CsTlCl₃ (cesium thallium trichloride) (Fm3̄m, cubic) by r2SCAN+rVV10 → density 4.37 g/cm³, energy above competing phases 18 meV/atom, cohesive energy 3.03 eV/atom
Re3Tc (P63/mmc) by r2SCAN → calculated band gap 0.00 eV